wurtzite AlN doped with 33.3% Y on the cation sites, (0001) epitaxial film, +3% biaxial strain, alloy modeled by one Al32Y16N48 SQS, polarization reversal of 48 formula units along the lowest path found without constraints by r2SCAN+rVV10 (remark: not checked against measurements) → energy barrier for polarization reversal 30.5 meV per formula unit
Nd-substituted polar orthorhombic HfO2 with Nd on 6.25% of cation sites and 1.56% of the O sites vacant to compensate it, (111) film with ε_xx = ε_yy = 0% in the film plane, one Hf30Nd2O63 SQS supercell, homogeneous reversal via space group Pbcm, O atoms traversing the cation planes by r2SCAN meta-GGA (remark: not checked against measurements) → energy barrier for polarization reversal 166.1 meV per formula unit, relative energy of the reversed state (initial state = 0, dopants not redistributed) 5.2 meV per formula unit, spontaneous polarisation along c, taken as half the switched charge 67.9 μC cm⁻²
wurtzite-type ZnO with lithium substituted on 8.33% and boron on 8.33% of the cation sites, stress-free, one Zn40Li4B4O48 SQS, most favourable unconstrained ferroelectric reversal path identified in a cell of 48 f.u. by HSE06 on r2SCAN+rVV10 geometries (remark: not checked against measurements) → energy barrier for polarization reversal 56.0 meV per formula unit
polar orthorhombic (Pca21) HfO2 with Sr on 6.25% of the cation sites and compensating vacancies on 3.12% of the O sites, with the dopants filling adjacent cation planes in turn, normal to the polar phase's c axis, stress-free, Hf30Sr2O62 cell, lowest unconstrained path found for polarization reversal in 32 formula units by r2SCAN+rVV10 (remark: not checked against measurements) → energy barrier for polarization reversal 51.4 meV per formula unit
wurtzite-type GaN with lithium substituted on 8.33% and zirconium on 16.7% of the cation sites, stress-free, one Ga36Zr8Li4N48 SQS, homogeneous ferroelectric reversal along the path through the layered-hexagonal nonpolar reference by DFT (PBEsol) (remark: not checked against measurements) → energy barrier for polarization reversal 240.8 meV per formula unit, relative energy of the reversed state (initial state = 0, dopants not redistributed) 2.6 meV per formula unit, spontaneous polarisation along c, taken as half the switched charge 121.5 μC cm⁻²
polar orthorhombic (Pca21) HfO2 with Al on 3.12% of the cation sites and P on 3.12% of the cation sites, stress-free, one quasi-random Hf30AlPO64 cell, lowest unconstrained path found for polarization reversal in 32 formula units by r2SCAN+rVV10 (remark: not checked against measurements; a more distorted form of the stress-free polar phase is lower) → energy barrier for polarization reversal 33.1 meV per formula unit
polar orthorhombic (Pca21) Hf0.5Zr0.5O2 with Sn on 6.25% of the cation sites, (001) film at 0% biaxial strain, one quasi-random Hf15Zr15Sn2O64 cell, uniform polarization reversal through the tetragonal structure by r2SCAN meta-GGA (remark: not checked against measurements) → energy barrier for polarization reversal 59.2 meV per formula unit, relative energy of the reversed state (initial state = 0, dopants not redistributed) 1.5 meV per formula unit, spontaneous polarisation along c, taken as half the switched charge 49.6 μC cm⁻²
polar orthorhombic (Pca21) HfO2 with Mg on 6.25% of the cation sites and Mo on 6.25% of the cation sites, stress-free, one quasi-random Hf28Mg2Mo2O64 cell, uniform polarization reversal with the polar and spacer layers swapping roles by DFT (PBEsol) (remark: not checked against measurements; another path to the same state is lower) → energy barrier for polarization reversal 65.2 meV per formula unit
Pca2₁ HfO2 with Ca on 6.25% and W on 6.25% of the cation sites, stress-free, one Hf28Ca2W2O64 SQS, most favourable unconstrained ferroelectric reversal path identified in a cell of 32 f.u. by DFT-LDA (remark: not checked against measurements) → energy barrier for polarization reversal 37.1 meV per formula unit
wurtzite-type GaN with calcium substituted on 8.33% and silicon on 8.33% of the cation sites, Ga40Ca4Si4N48 SQS (one configuration), (0001) film strained biaxially by 0%, homogeneous +P to -P or reverse switching through the layered hexagonal structure by HSE06 on r2SCAN+rVV10 geometries (remark: not checked against measurements) → energy barrier for polarization reversal 553.9 meV per formula unit
polar orthorhombic (Pca21) ZrO2 with Al on 6.25% of the cation sites and H on 3.12% of the anion sites, stress-free, one quasi-random Zr30Al2O62H2 cell, uniform polarization reversal with the polar and spacer layers swapping roles by HSE06 on r2SCAN+rVV10 geometries (remark: not checked against measurements) → energy barrier for polarization reversal 36.2 meV per formula unit
polar orthorhombic (Pca21) ZrO2 with Mg on 6.25% of the cation sites and Nb on 12.5% of the cation sites, stress-free, one quasi-random Zr26Nb4Mg2O64 cell, uniform polarization reversal with the polar and spacer layers swapping roles by r2SCAN meta-GGA (remark: not checked against measurements; another path to the same state is lower) → energy barrier for polarization reversal 43.5 meV per formula unit
ZrO2 in the polar orthorhombic (Pca2₁) phase with anion-site N (3.12%) and compensating vacancies on 1.56% of the O sites, (001) film at +2% biaxial strain, Zr32O61N2 cell, lowest unconstrained path found for polarization reversal in 32 formula units by HSE06 on r2SCAN+rVV10 geometries (remark: not checked against measurements; the path passes a structure below both polar states) → energy barrier for polarization reversal 6.4 meV per formula unit
wurtzite Zn0.67Mg0.33O:Al with 8.33% cation-site substitution and 4.17% of cation sites vacant for charge compensation, stress-free, one Zn26Mg16Al4O48 SQS, homogeneous ferroelectric reversal along the path through the layered-hexagonal nonpolar reference by r2SCAN meta-GGA (remark: not checked against measurements) → energy barrier for polarization reversal 37.0 meV per formula unit, relative energy of the reversed state (initial state = 0, dopants not redistributed) 17.6 meV per formula unit
wurtzite-type AlN with boron substituted on 12.5% and gadolinium on 12.5% of the cation sites, stress-free, one Al36B6Gd6N48 SQS, most favourable unconstrained ferroelectric reversal path identified in a cell of 48 f.u. by DFT (PBEsol) (remark: not checked against measurements) → energy barrier for polarization reversal 39.8 meV per formula unit
wurtzite-type GaN with lithium substituted on 4.17% and hafnium on 8.33% of the cation sites, stress-free, one Ga42Hf4Li2N48 SQS, homogeneous ferroelectric reversal along the path through the layered-hexagonal nonpolar reference by r2SCAN meta-GGA (remark: not checked against measurements) → energy barrier for polarization reversal 374.5 meV per formula unit, relative energy of the reversed state (initial state = 0, dopants not redistributed) -0.2 meV per formula unit, spontaneous polarisation along c, taken as half the switched charge 129.0 μC cm⁻²
Al,H-codoped polar orthorhombic Hf0.5Zr0.5O2 (Pca2₁) with Al on 3.12% of cation sites and H on 1.56% of anion sites, at zero stress, one Zr16Hf15AlO63H SQS realization, spatially uniform switching, roles of polar and spacer layers exchanged by r2SCAN+rVV10 (remark: not checked against measurements; another path to the same state is lower) → energy barrier for polarization reversal 103.4 meV per formula unit
ZrO2 in the polar orthorhombic Pca2_1 phase, biaxial strain +2% in the (011) film plane, domain-wall-free switching through Pbcm with oxygen anions penetrating the cation planes by r2SCAN meta-GGA (remark: not checked against measurements) → energy barrier for polarization reversal 145.6 meV per formula unit, spontaneous polarisation along c, taken as half the switched charge 72.2 μC cm⁻²
polar orthorhombic (space group No. 29) ZrO2 with Ca on 3.12% of cation sites, compensating V_O on 1.56% and uncompensated V_O on 3.12% of O sites, zero external stress, single Zr31CaO61 SQS cell, concerted ferroelectric switching via tetragonal geometry by HSE06 on r2SCAN+rVV10 geometries (remark: not checked against measurements) → energy barrier for polarization reversal 33.1 meV per formula unit
wurtzite-type AlN with beryllium substituted on 8.33% and silicon on 8.33% of the cation sites, stress-free, one Al40Be4Si4N48 SQS, homogeneous ferroelectric reversal along the path through the layered-hexagonal nonpolar reference by HSE06 on r2SCAN+rVV10 geometries (remark: not checked against measurements) → energy barrier for polarization reversal 238.1 meV per formula unit
Pca2₁ HfO2 with Ba on 3.12% and W on 3.12% of the cation sites, zero external stress, single Hf30BaWO64 SQS cell, concerted ferroelectric switching via tetragonal geometry by r2SCAN+rVV10 (remark: not checked against measurements; the tetragonal structure is distorted) → energy barrier for polarization reversal 60.5 meV per formula unit, relative energy of the reversed state (initial state = 0, dopants not redistributed) -11.8 meV per formula unit, spontaneous polarisation along c, taken as half the switched charge 52.6 μC cm⁻²
wurtzite AlN with Ca on 16.7% of the cation sites and Si on 16.7% of the cation sites, (0001) film at -2% biaxial strain, one quasi-random Al32Ca8Si8N48 cell, lowest unconstrained path found for polarization reversal in 48 formula units by r2SCAN meta-GGA (remark: not checked against measurements) → energy barrier for polarization reversal 63.4 meV per formula unit
wurtzite-type ZnO with sodium substituted on 16.7% and yttrium on 16.7% of the cation sites, stress-free, one Zn32Na8Y8O48 SQS, homogeneous ferroelectric reversal along the path through the layered-hexagonal nonpolar reference by r2SCAN meta-GGA (remark: not checked against measurements) → energy barrier for polarization reversal 44.3 meV per formula unit, relative energy of the reversed state (initial state = 0, dopants not redistributed) -7.6 meV per formula unit, spontaneous polarisation along c, taken as half the switched charge 64.6 μC cm⁻²
wurtzite-type GaN with lithium substituted on 16.7% and niobium on 16.7% of the cation sites, stress-free, one Ga32Li8Nb8N48 SQS, homogeneous ferroelectric reversal along the path through the layered-hexagonal nonpolar reference by r2SCAN meta-GGA (remark: not checked against measurements; a structure has almost no gap, so the k-mesh may be too coarse) → energy barrier for polarization reversal 183.3 meV per formula unit, relative energy of the reversed state (initial state = 0, dopants not redistributed) -7.8 meV per formula unit
wurtzite GaN doped with 33.3% Lu on the cation sites, Ga32Lu16N48 SQS (one configuration), (0001) film strained biaxially by 0%, homogeneous +P to -P or reverse switching through the layered hexagonal structure by DFT-LDA (remark: not checked against measurements) → energy barrier for polarization reversal 338.0 meV per formula unit, relative energy of the reversed state (initial state = 0, dopants not redistributed) 1.5 meV per formula unit, spontaneous polarisation along c, taken as half the switched charge 113.8 μC cm⁻²
wurtzite BeO doped with 16.7% Mg on the cation sites, stress-free, one Be40Mg8O48 SQS, homogeneous ferroelectric reversal along the path through the layered-hexagonal nonpolar reference by DFT-LDA (remark: not checked against measurements) → energy barrier for polarization reversal 271.5 meV per formula unit, relative energy of the reversed state (initial state = 0, dopants not redistributed) 0.2 meV per formula unit
wurtzite AlN with As on 8.33% of the anion sites, stress-free, Al48N44As4 cell, lowest unconstrained path found for polarization reversal in 48 formula units by DFT-LDA (remark: not checked against measurements) → energy barrier for polarization reversal 85.4 meV per formula unit
wurtzite-type GaN with zinc substituted on 16.7% and titanium on 16.7% of the cation sites, Ga32Zn8Ti8N48 SQS (one configuration), (0001) film strained biaxially by +2%, homogeneous +P to -P or reverse switching through the layered hexagonal structure by r2SCAN meta-GGA (remark: not checked against measurements) → energy barrier for polarization reversal 316.4 meV per formula unit, relative energy of the reversed state (initial state = 0, dopants not redistributed) -0.4 meV per formula unit, spontaneous polarisation along c, taken as half the switched charge 122.0 μC cm⁻²
Pca2_1 ZrO2:(Y,Gd) with 3.12% Y and 3.12% Gd on the cation sublattice and 1.56% charge-compensating V_O on the O sublattice, zero external stress, single Zr30YGdO63 SQS cell, concerted ferroelectric switching via tetragonal geometry by DFT (PBEsol) (remark: not checked against measurements) → energy barrier for polarization reversal 31.7 meV per formula unit, relative energy of the reversed state (initial state = 0, dopants not redistributed) 15.5 meV per formula unit, spontaneous polarisation along c, taken as half the switched charge 48.6 μC cm⁻²
Ga-substituted polar orthorhombic Hf0.5Zr0.5O2 with Ga on 12.5% of cation sites and 3.12% of the O sites vacant to compensate it, (111) film with ε_xx = ε_yy = +2% in the film plane, one Hf14Zr14Ga4O62 SQS supercell, homogeneous reversal via space group Pbcm, O atoms traversing the cation planes by DFT (PBEsol) (remark: not checked against measurements; the polar phase is strongly distorted; includes an atom's hop to another site) → energy barrier for polarization reversal 135.1 meV per formula unit, relative energy of the reversed state (initial state = 0, dopants not redistributed) 2.4 meV per formula unit, spontaneous polarisation along c, taken as half the switched charge 81.4 μC cm⁻²
Li-substituted polar orthorhombic Hf0.5Zr0.5O2 with Li on 6.25% of cation sites and 4.69% of the O sites vacant to compensate it, stress-free, one Hf15Zr15Li2O61 SQS, most favourable unconstrained ferroelectric reversal path identified in a cell of 32 f.u. by r2SCAN+rVV10 (remark: not checked against measurements; the polar phase is strongly distorted) → energy barrier for polarization reversal 13.1 meV per formula unit
polar orthorhombic (Pca21) Hf0.5Zr0.5O2 with Y on 6.25% of the cation sites and Ta on 6.25% of the cation sites, (001) film at 0% biaxial strain, one quasi-random Hf14Zr14Y2Ta2O64 cell, uniform polarization reversal with oxygen crossing the cation planes, through Pbcm by r2SCAN meta-GGA (remark: not checked against measurements) → energy barrier for polarization reversal 160.0 meV per formula unit, relative energy of the reversed state (initial state = 0, dopants not redistributed) 0.1 meV per formula unit, spontaneous polarisation along c, taken as half the switched charge 69.0 μC cm⁻²